First-principles data

formula  functional  remark  result
cyclo[CCH(O)CHCHCH]* → CCHCHCHCHO* on Rh(211)  harmonic transition-state theory on rev-vdW-DF2  this method missed its lab check on barriers  log10 kf(200 °C) in s⁻¹ 5.9; log10 kf(300 °C) in s⁻¹ 7.3; log10 kf(400 °C) in s⁻¹ 8.3; 300 °C reverse rate constant, log10(k/s⁻¹) -1.9
the reaction Ru(CO)* → Ru* + CO* on Ru(10-11)  harmonic transition-state theory on RPBE//rev-vdW-DF2  -  log10 kf(200 °C) in s⁻¹ 12.2; log10 kf(300 °C) in s⁻¹ 12.3; log10 kf(400 °C) in s⁻¹ 12.4; log10 of the reverse rate constant in s⁻¹ at 300 °C, per site at unit coverages 11.4
CHCCHCC* fragmentation step giving CHCCH* + C2* on an Mo(110) slab  harmonic transition-state theory on rev-vdW-DF2  this method missed its lab check on barriers; the barrier may be too low, as DFT didn't follow the whole path  log10 kf(200 °C) in s⁻¹ 3.7; log10 kf(300 °C) in s⁻¹ 5.3; log10 kf(400 °C) in s⁻¹ 6.5; log10 of the reverse rate constant in s⁻¹ at 300 °C, per site at unit coverages 0.9
bond scission of adsorbed SiCl₃ that gives SiCl₂* and Cl* on iridium (111)  harmonic transition-state theory on r²SCAN+rVV10//rev-vdW-DF2  the same calculation in rev-vdW-DF2 missed its lab check on barriers  log10 kf(200 °C) in s⁻¹ 9.0; log10 kf(300 °C) in s⁻¹ 9.6; log10 kf(400 °C) in s⁻¹ 10.0; log10 of the reverse rate constant in s⁻¹ at 300 °C, per site at unit coverages 4.3